Formula & Space group & Case & Method & Remark & Result \\
\hline
CuGaTeS & Cc & +1% (001) biaxial strain & B3PW91 & - & calculated smallest direct gap 1.866 eV \\
MgAuF5 & P-1 & - & LDA & doubtful: it includes the strain energy of another functional's geometry & formation energy -2.20 eV/atom \\
V2RhCo & P4/mmm & lattice parameters set to V2RhPt values & PBEsol & - & density of states within about 0.2 eV of the Fermi level 1.290 states/eV per atom; mean Fermi velocity 3.130 10⁵ m/s \\
cubic perovskite KMnCl3 & - & -2% (111) biaxial strain & SCAN+rVV10 & - & magnetic moment 0.00 μB/atom \\
CsIBr & Cm & Cm order with 25% unlike pairs & MACE-MPA-0 (machine-learned potential) & - & volume 55.2 Å³/atom \\
CF5NS2 & P-1 & +1% (100) biaxial strain & HSE06+D3 & - & calculated smallest direct gap 4.834 eV \\
CrV2CN2 & Fmmm & -0.5% (001) biaxial strain & PBEsol+DMFT & - & calculated band gap 0.00 eV \\
LuPdAl & Pnma & - & PBEsol+SOC & - & density of states within about 0.4 eV of the Fermi level 0.478 states/eV per atom \\
Hf3TaC2N2 & R-3m & - & PET-OMat-S (machine-learned potential) & - & volume 11.8 Å³/atom \\
CaAlF6 & Fm-3m & - & r2SCAN & - & volume 16.5 Å³/atom \\
β-O & R-3m & under 1 GPa pressure & LDA & doubtful: the pseudopotential, basis or grid may have caused an error & volume 13.6 Å³/atom \\
Mg2AgGaTe3Se & Cm & - & SevenNet-0 (machine-learned potential) & - & volume 31.2 Å³/atom \\
HfAuAg & I4mm & - & r2SCAN & - & density of states within about 0.2 eV of the Fermi level 0.506 states/eV per atom; mean Fermi velocity 2.523 10⁵ m/s \\
Zr2VAl3 & R-3m & AFM stacking of FM (0001) layers & PBEsol & - & density of states within about 0.4 eV of the Fermi level 0.781 states/eV per atom; largest spin moment on one atom 1.282 μB; energy relative to the ferromagnetic start -46.94 meV per V atom \\
LaIr2In9 & P6/mmm & - & PBEsol & - & volume 23.3 Å³/atom \\
Zr2TiPtS8 & P2/m & uniaxial strain ε = +2.4% along [010] & r2SCANh & - & calculated smallest direct gap 1.396 eV \\
Y2Cr2Si3 & C2/m & - & PBEsol & - & lowest optical phonon at the zone centre (negative if imaginary) 102.2 cm⁻¹ \\
ScSb3Se4Te2 & - & 2D sheet, in-plane uniaxial ε = +1%, ⊥ shortest lattice translation & LDA & doubtful & ionization potential 5.86 eV \\
Mg2Hg6S5Se3 & P3m1 & - & PET-OMat-S (machine-learned potential) & without LO-TO splitting & highest zone-center phonon 345 cm-1 \\
Ba2AgSbO6 & I4/m & - & BLYP+D3(BJ) & doubtful: it includes the strain energy of another functional's geometry & formation energy -1.89 eV/atom \\
Pb6Hg2TeSSe6 & I4mm & - & HSE06 & - & calculated band gap 0.00 eV \\
SrCuSBr & P4/nmm & - & r2SCAN & - & formation energy -1.38 eV/atom \\
InPS3 & Immm & - & r2SCAN & doubtful: two programs disagree under PBEsol & electron effective mass 0.78 m_e \\
K2PdS2 & Immm & - & PBEsol & - & bulk modulus 37 GPa \\